Calculations on delta-Pd2Al3 (+1% biaxial strain in the (11-20) plane) with HSE06 yield a DOS within ~0.2 eV of EF of 0.210 states/eV per atom, a strain-induced change in total energy of 2.610 meV atom⁻¹ and a half-trace of the in-plane stress tensor (compression negative) of 2.498 GPa. Calculations on MnSnAl (P42/mmc) (on the lattice of MnGaAl) with v2-sregTM yield a DOS within ~0.2 eV of EF of 0.509 states/eV per atom, a spin polarization near the Fermi level of 23.45 % and a maximum local spin moment of 1.510 Bohr magnetons. Calculations on PrNiB2 (Amm2) (on the lattice of PrNiC2) with PBEsol yield a DOS within ~0.2 eV of EF of 2.203 states/eV per atom, an average electron speed at the Fermi level of 0.692 10⁵ m/s, a spin polarization near the Fermi level of 61.26 % and a maximum local spin moment of 1.573 Bohr magnetons. With LAK, we obtain for WRuNi2 (P4/mmm) a DOS within ~0.2 eV of EF of 0.691 states/eV per atom and an energy relative to the I-4m2 phase of 32.52 meV atom⁻¹.